[r2SCAN meta-GGA] tetragonal Ni₂RhGe (P4/mmm): ΔH_f = -0.25 eV atom⁻¹
[r2SCAN meta-GGA] Na6Au2Ga (R-3m): interband imaginary permittivity ε″ at 0.5 eV = 55, interband imaginary permittivity ε″ at 0.75 eV = 39, interband imaginary permittivity ε″ at 1 eV = 22, interband imaginary permittivity ε″ at 1.25 eV = 17, interband imaginary permittivity ε″ at 1.5 eV = 10, interband imaginary permittivity ε″ at 2 eV = 6.4
[r2SCAN meta-GGA] hexagonal BaPd₆Sb₄ (P6̄m2), Sb-121 Mossbauer data: average Mössbauer isomer shift (IS) referenced to InSb = 0.67 mm/s
[r2SCAN meta-GGA] orthorhombic Sr₂ScInS₅ (Cmc2₁): unsigned quadrupole coupling constant (QCC) of In = 252 MHz, highest In NQR frequency = 40.0 MHz
[r2SCAN meta-GGA] TiTaRh (Cmcm): volume = 15.9 Å3/atom
[r2SCAN+U+rVV10] monoclinic Mn(H₂SO₄)₂(HSO₄)₂ (P2₁/c): elastic stiffness C11 = 38.5 GPa, elastic stiffness C12 = 26.3 GPa, elastic stiffness C13 = 9.9 GPa, elastic stiffness C22 = 64.4 GPa, elastic stiffness C23 = 10.5 GPa, elastic stiffness C33 = 24.3 GPa
[r2SCAN meta-GGA] EuYTl2 (P4/mmm): orbital-resolved DOS at E_F for Eu 5d (eV⁻¹ per Eu atom) = 0.56, orbital-resolved DOS at E_F for Eu 4f (eV⁻¹ per Eu atom) = 0.24, orbital-resolved DOS at E_F for Y 4d (eV⁻¹ per Y atom) = 0.74, orbital-resolved DOS at E_F for Tl 6s (eV⁻¹ per Tl atom) = 0.045, orbital-resolved DOS at E_F for Tl 6p (eV⁻¹ per Tl atom) = 0.38
[r2SCAN+rVV10] HfGeSe3 (Pnma): closest Ge–Se contact distance = 2.56 Å, closest Hf–Se contact distance = 2.64 Å
[r2SCAN+SOC] triclinic C₅H₆F₆O₂ (P1): spin splitting ΔE_VB = 0.00 meV, CB spin splitting = 0.00 meV
[r2SCAN meta-GGA] monoclinic Ni₄Pd₃Pt₂ (C2/m): Ni 3d electron count per atom (filled states) = 8.7, DOS-weighted average of E − E_F over occupied Ni 3d states = -2.15 eV, Pd 4d electron count per atom (filled states) = 9.3, DOS-weighted average of E − E_F over occupied Pd 4d states = -3.20 eV, Pt 5d electron count per atom (filled states) = 9.0, DOS-weighted average of E − E_F over occupied Pt 5d states = -3.47 eV
[r2SCAN meta-GGA] orthorhombic Rb₃PO₄ (Pnma): mean net atomic charge of Rb from Bader analysis = 0.86 e, mean net atomic charge of P from Bader analysis = 3.83 e, mean net atomic charge of O from Bader analysis = -1.60 e
[r2SCAN meta-GGA] monoclinic KMnCrSe₃ (P2₁/m): EFG tensor eigenvalue V_zz for K = -0.99 ×10²¹ V/m², EFG asymmetry (K) = 0.39, unsigned quadrupole coupling constant (QCC) of K = 1.44 MHz, highest K NQR frequency = 0.738 MHz, EFG tensor eigenvalue V_zz for Mn = -2.72 ×10²¹ V/m², EFG asymmetry (Mn) = 0.07